- intermetallic HfRuAl2 [I-4m2]: r2SCAN volume per atom 15.6 Å^3/atom
- Ga2InIr3Fe3Ti3 [Imm2]: r2SCAN computed bandgap 0.15 eV
- Sr3GeO5 [P-43m], pressurized to 20 GPa: HSE06 computed bandgap 4.24 eV
- W2TiMoTe8 (tungsten titanium molybdenum telluride) [P-6m2], uniaxial strain ε = +1.5% along [11-20]: r2SCAN+rVV10 lowest q = 0 optical phonon frequency ν_opt (minus sign if imaginary) 13.80 cm^-1
- Ca4As2ClI [R-3m]: HSE06 B_0 33 GPa
- Ga2Hg2S3Se [Cm]: r2SCAN+rVV10 heat of formation -0.35 eV per atom
- Cs2AgRhF6 [Fm-3m]: PBEsol+DMFT largest screened d-shell local moment in the paramagnetic phase 0.000 μB, instantaneous d-shell moment (maximum over sites) 0.816 μB
- intermetallic MgZrIrCo [F-43m]: MN15-L electronic DOS in a window of about ±0.2 eV centered on the Fermi energy 0.320 states/eV per atom, average electron speed at the Fermi level 3.608 10⁵ m/s